DFT results

With DFT-PBEsol, we obtain for RbScGaF<sub>7</sub> (space group Amm2, No. 38) (remark: doubtful: the cell and its end members may not have kept one structure) a ΔH<sub>mix</sub> relative to RbSc<sub>2</sub>F<sub>7</sub> (Cmmm) and RbGa<sub>2</sub>F<sub>7</sub> (Cmmm) of 8.425 meV per atom.